Calculated properties

r2SCAN run on tetragonal hafnium oxide, point defect Co_i (remark: a lower state may be missing; this charge state isn't settled) finished: local moment on the Co atom (charge +7, in its PAW sphere) = 1.35 μB, local moment on the Co atom (charge +6, in its PAW sphere) = 0.84 μB, local moment on the Co atom (charge +2, in its PAW sphere) = 2.52 μB, local moment on the Co atom (charge +1, in its PAW sphere) = 1.86 μB, local moment on the Co atom (charge 0, in its PAW sphere) = 1.26 μB